DFT results

the dissociation step *CC(CF3)O → *CF3CO + *C on the (211) facet of Rh was studied in rev-vdW-DF2, where its carbon–carbon distance in the transition structure (bond being broken) equals 2.11 Å, its magnitude of the TS imaginary frequency with the slab atoms held fixed equals 346 1/cm, its q_Bader(ads) at the TS equals -0.82 e and its zero-point energy contribution to the forward activation barrier equals -0.06 eV.
Within rev-vdW-DF2, decomposition of adsorbed CF2C(O)CC(CF)O to adsorbed CF2C(O)CCO and adsorbed CF on the Cu(111) surface is found to have a carbon–carbon distance in the transition structure (bond being broken) of 2.13 Å, a magnitude of the TS imaginary frequency with the slab atoms held fixed of 312 1/cm, a q_Bader(ads) at the TS of -1.58 e and a zero-point energy contribution to the forward activation barrier of -0.09 eV.
the dissociation of adsorbed CH3CH into adsorbed CH3 and CH on the Si-terminated C54 TiSi2(111) surface was studied in rev-vdW-DF2, where its carbon–carbon distance in the transition structure (bond being broken) equals 2.08 Å, its magnitude of the TS imaginary frequency with the slab atoms held fixed equals 527 1/cm, its q_Bader(ads) at the TS equals -1.63 e and its zero-point energy contribution to the forward activation barrier equals -0.12 eV.
Within rev-vdW-DF2, decomposition of adsorbed CH3C(C)CCH to adsorbed CH3CC and adsorbed CHC on the Ru(0001) surface is found to have a carbon–carbon distance in the transition structure (bond being broken) of 1.92 Å, a magnitude of the TS imaginary frequency with the slab atoms held fixed of 362 1/cm, a q_Bader(ads) at the TS of -1.19 e and a zero-point energy contribution to the forward activation barrier of -0.09 eV.